[r2SCAN meta-GGA] amorphous oxide with a metal composition of In:Ga:Zn = 1:2:1, O atom (bonded to 3 Ga and 1 Zn; 3.10 Å from the defect) at interstitial H (charge +1; as a hydroxyl; nearest metals Ga at 2.4 Å, Ga at 2.5 Å, Zn at 2.9 Å, In at 3.1 Å and Ga at 3.2 Å) (remark: such values missed their lab check; a learned potential made the glass): quadrupole coupling C_Q of ¹⁷O = -2.37 MHz, field-gradient asymmetry η = 0.23
[ωB97M-V//ωB97X-D3(BJ)] the gas-phase dissociative electron attachment e⁻ + V(NtBu)I3 → VI3⁻ + NtBu (remark: not checked against measurements; far from the other functionals; the double hybrid and the other functionals disagree): thermochemical threshold energy at 0 K = -0.04 eV
[optB86b-vdW on r²SCAN geometries] TaB2 (space group P6/mmm), Bi migration by the vacancy mechanism, on Ta's site, paired with a vacancy of Ta (remark: the same calculation in r2SCAN missed its lab check): activation energy of diffusion at a fixed vacancy concentration = 5.46 eV
[HSE06 hybrid DFT] ZrSiO4 (space group I41/amd), La on Zr's site, charge 0, spin 1/2, about C1 symmetry (remark: the defect's images may have set the spin's place): net spin on all the La atoms = 0.00 electrons, net spin on all the O atoms = 1.03 electrons, net spin on all the Si atoms = -0.01 electrons, net spin on all the Zr atoms = -0.02 electrons
[r²SCAN+rVV10] one Pb atom on free-standing monolayer 1T-PtSe2 with one Pt vacancy (remark: this method missed its lab check; the atom pulls one of the sheet's from its place): energy relative to the free atom (at the transition state for passing through) = -2.59 eV, energy relative to bulk Pb (at the transition state for passing through) = 0.51 eV, energy relative to an adatom on the pristine sheet (at the transition state for passing through) = -1.05 eV
[r²SCAN+rVV10] initially bare Ru(10-10), after adsorbing 2.2 S per nm², 0.92 nm² cell (remark: from a provisional projection; r2SCAN+rVV10's magnetism here may be an artefact): mean S-Ru ICOHP (added S bonded to 4 Ru) = -2.61 eV, mean S-Ru bond order ICOBI (added S bonded to 4 Ru) = 0.42
[HSE06 on r²SCAN+rVV10 geometries] polar orthorhombic HfO2 (space group 29) with cation-site Sc at 6.25% and compensating O vacancies on 1.56% of the O sublattice, uniform cation-plane-crossing switching path through Pbcm (oxygen crosses), (111) film, ε_biax = 0%, one quasirandom Hf30Sc2O63 cell: theoretical band gap (at the transition state) = 4.91 eV
[r2SCAN meta-GGA] cubic diamond (C), S_{C}-H_{i} complex, M_tot = 0 μ_B at q = +1, M_tot = 1 μ_B at q = 0: mass-weighted displacement ΔQ between the charge states (+1/0) = 0.93 amu^½ Å, largest displacement of an atom between the charge states (+1/0) = 0.12 Å
[RPBE at r²SCAN's lattice] zinc selenide ZnSe, Li_{Zn}-H_{i} complex, charge 0, C3v symmetry, local vibrational mode: the 2nd highest of 3, 2-fold degenerate (remark: the cell may be too small): harmonic wavenumber (64-site cell, one k-point) = 452 cm-1
[r²SCAN with a full core hole] a-InGaZnO4 at a low density of 5.24 g/cm³, O atom (of a hydroxyl; neighbours In at 2.20 Å (which has 6 O), In at 2.22 Å (6 O), In at 2.22 Å (6 O); H at 0.982 Å; 0.98 Å from the defect) at interstitial H (charge +1; as a hydroxyl; nearest metals Zn at 2.4 Å, Zn at 2.4 Å, In at 2.7 Å, In at 2.7 Å and In at 2.7 Å) (remark: such values missed their lab check; a learned potential made the glass): shift of the onset of the O K-edge absorption (relative to the same atom without the defect) = 2.25 eV, shift of the centroid of the O K-edge absorption (relative to the same atom without the defect) = 1.42 eV
[r²SCAN on HSE06 geometries] HfSiO4 (space group I41/amd), F on O's site next to Ti on Hf's site, charge -1, spin 1, about Cs symmetry, nucleus: Ti with 7 O at 2.11 to 2.36 Å, part of the defect and with the most spin: net spin on the atom (in its Voronoi cell) = 1.691 electrons
[rev-vdW-DF2] splitting of surface-bound SiHCl3 into adsorbed SiCl3 and one hydrogen adatom on the silicon-terminated (112) face of tetragonal MoSi2 precovered with 14.5 fluorine atoms per square nanometer, 1.24 nm² surface supercell (remark: this method missed its lab check on clean surfaces' barriers; the surface itself rearranges; the layer has a lower arrangement that the search missed; the layer rearranges into a higher form than its reference, and a lower one may exist; may include a further rebuilding of the surface): activation barrier from the adsorbed reactant = 1.65 eV